According to r²SCAN, a Ga atom (bonded to 5 O; 3.74 Å from the defect) at interstitial H (charge -1; as a hydroxyl; nearest metals Ga at 2.6 Å, In at 2.7 Å, Ga at 2.8 Å, Ga at 2.9 Å and Ga at 3.2 Å) in a-InGaO (In:Ga = 1:5) (remark: such values missed their lab check; a learned potential made the glass; metals trap two of the electrons, and in HSE06 such forms are almost never as stable as charge +1; includes a lasting rearrangement of the glass) has a ⁷¹Ga quadrupolar coupling constant C_Q of 15.7 MHz and an electric field gradient asymmetry parameter of 0.27.